compound	space group	method	remark	result
WMnP	P21/m	r2SCAN	-	states at the Fermi level per eV per atom of its element (W 5d) 0.84; states at the Fermi level per eV per atom of its element (Mn 3d) 0.76; states at the Fermi level per eV per atom of its element (P 3p) 0.093
YMg6Zr	P-6m2	r2SCAN	-	field gradient Vzz (Y) 2.19 ×10²¹ V/m²; field gradient's asymmetry (Y) 0.00; field gradient Vzz (Zr) 3.84 ×10²¹ V/m²; field gradient's asymmetry (Zr) 0.00; quadrupole coupling size (Zr) 16.3 MHz; highest NQR line (Zr) 4.90 MHz
LiYbAlF6	P-31c	r2SCAN shifted to the HSE06 gap	-	refractive index at long wavelengths 1.44; electronic permittivity 2.08; refractive index at 589 nm 1.45; birefringence at long wavelengths 0.002; birefringence at 589 nm 0.002; Abbe number 54
GdSBr	P21/c	r2SCAN+rVV10 shifted to the HSE06 gap	-	refractive index at long wavelengths 2.25; electronic permittivity 5.04; refractive index at 589 nm 2.34; birefringence at long wavelengths 0.115; birefringence at 589 nm 0.141; Abbe number 18
MgTeO3·6H2O	R3	r2SCAN+rVV10	-	shear modulus 13.1 GPa; Young's modulus 35.2 GPa; Poisson ratio 0.34; density 2.53 g/cm³; hydrostatic bulk modulus 34.6 GPa; universal anisotropy index 1.3
RbKNaBP2	C2/m	r2SCAN with spin–orbit coupling	-	valence spin splitting 0.00 meV; valence spin splitting coefficient α 0.00 eV Å; conduction spin splitting 0.00 meV; conduction spin splitting coefficient α 0.00 eV Å
ThHg2	P63/mmc	r2SCAN	-	formation energy -0.36 eV per atom
CaB2O4	P63	r2SCAN	-	mean Bader charge (Ca) 1.63 e; mean Bader charge (B) 2.44 e; mean Bader charge (O) -1.63 e
γ-Ni31Si12	-	r2SCAN	-	interband ε2 (0.5 eV) 97; interband ε2 (0.75 eV) 58; interband ε2 (1 eV) 41; interband ε2 (1.25 eV) 31; interband ε2 (1.5 eV) 25; interband ε2 (2 eV) 16
Cs2KPdF6	I4/mmm	r2SCAN	-	shear modulus 17.5 GPa; Young's modulus 45.7 GPa; Poisson ratio 0.30; density 4.56 g/cm³; hydrostatic bulk modulus 38.5 GPa; universal anisotropy index 0.89
SrCrF6	Fm-3m	HSE06	-	calculated least direct gap 3.36 eV
SrCaLa2Pt	P4/mmm	r2SCAN	-	nearest neighbours (La–Pt) 2.87 Å; nearest neighbours (Ca–Pt) 2.98 Å; nearest neighbours (Sr–Ca) 4.06 Å
K3MgH5	I4/mcm	r2SCAN	-	distance to the next valence band 0.27 eV
InNb4Te8	Imm2	r2SCAN+rVV10	-	electron effective mass 1.10 electron masses
Y2MgRh4Si3	P-4m2	r2SCAN	-	width of hyperbolic range 0.00 eV; mean interband ε2 from 800 to 2500 nm 36
Rh2NiSb	P4/mmm	r2SCAN	-	states at Fermi level with spin-orbit coupling 0.33 per eV per atom
BaPF	Cmcm	r2SCAN	-	wavelength (dip in reflectance) 480 nm; reflectance (dip in reflectance) 10 %
AcAgO2	P63/mmc	HSE06	-	calculated band gap 3.95 eV
BaCuS3	P21	r2SCAN+rVV10	-	resistivity times mean free path along worst axis 84.9 ×10⁻¹⁶ Ω m²
Sc3Zr3MnSb2	P-62m	r2SCAN	-	site moments (Sc) -0.23 μB; site moments (Zr) -0.17 μB; site moments (Mn) 3.27 μB
Tl2Sr2USe6	C2/m	r2SCAN+rVV10	-	electrons per atom (filled shells, Tl 6s) 1.9; band centre from the valence band top (filled shells, Tl 6s) -3.88 eV; electrons per atom (filled shells, Tl 6p) 1.0; electrons per atom (filled shells, U 6d) 2.9; electrons per atom (filled shells, U 5f) 2.8; band centre from the valence band top (filled shells, U 5f) -0.85 eV
MgZn7	Fm-3m	r2SCAN	-	colour CIELAB (L*) 95; colour CIELAB (a*) 1; colour CIELAB (b*) 4; colour CIELAB (C*) 4
CaLaCu	I4mm	r2SCAN+rVV10	-	electrons per atom (filled shells, La 5d) 2.6; band centre from the Fermi level (filled shells, La 5d) -1.37 eV; electrons per atom (filled shells, La 4f) 0.1; band centre from the Fermi level (filled shells, La 4f) -1.29 eV; electrons per atom (filled shells, Cu 3d) 9.7; band centre from the Fermi level (filled shells, Cu 3d) -3.05 eV
Ho3Co2Ge4	C2/m	r2SCAN	-	electrons per atom (filled shells, Ho 5d) 2.2; band centre from the Fermi level (filled shells, Ho 5d) -2.73 eV; electrons per atom (filled shells, Co 3d) 7.9; band centre from the Fermi level (filled shells, Co 3d) -2.09 eV; electrons per atom (filled shells, Ge 4s) 1.4; band centre from the Fermi level (filled shells, Ge 4s) -9.02 eV
TiTa3O6	R-3	r2SCAN+U	-	electrons per atom (filled shells, Ti 3d) 2.0; band centre from the valence band top (filled shells, Ti 3d) -5.80 eV; electrons per atom (filled shells, Ta 5d) 3.1; band centre from the valence band top (filled shells, Ta 5d) -3.26 eV; electrons per atom (filled shells, O 2p) 4.9; band centre from the valence band top (filled shells, O 2p) -5.63 eV
HfCoRhAl	F-43m	r2SCAN	-	electrons per atom (filled shells, Al 3p) 2.4; band centre from the Fermi level (filled shells, Al 3p) -3.44 eV
Y2Ga3Sn3	Pmmm	r2SCAN	-	colour CIELAB (L*) 88; colour CIELAB (a*) 0.00; colour CIELAB (b*) 1; colour CIELAB (C*) 1
AsP5	Cm	r2SCAN+rVV10 shifted to the HSE06 gap	-	refractive index at 589 nm (at 13° from c) 3.45; refractive index at 589 nm (at 44° from a) 3.95; refractive index at 589 nm (along b) 3.99
Hf6CN5	C2/m	r2SCAN	-	nearest neighbours (Hf–C) 2.23 Å; nearest neighbours (Hf–N) 2.26 Å
InAlF4	C2/c	r2SCAN	-	electron density of states mass 3.5 m_e; effective density of conduction states at 300 K 1.6e+20 per cm³; distance to the next conduction band 0.12 eV; hole mass 1.2 m_e; hole density of states mass 2.6 m_e; effective density of valence states at 300 K 1e+20 per cm³
LaAuAl	Imm2	r2SCAN	-	states at the Fermi level per eV per atom of its element (La 5d) 0.85; states at the Fermi level per eV per atom of its element (La 4f) 0.081; states at the Fermi level per eV per atom of its element (Au 5d) 0.052; states at the Fermi level per eV per atom of its element (Al 3p) 0.31
Sc2GaAl2	Amm2	r2SCAN	metallic, and in good metals electrons carry most of the heat	bulk over shear modulus 1.37; longitudinal sound speed 6.68 km/s; transverse sound speed 4.06 km/s; mean sound speed 4.49 km/s; Debye temperature 506 K; minimum lattice thermal conductivity 1.2 W/(m K)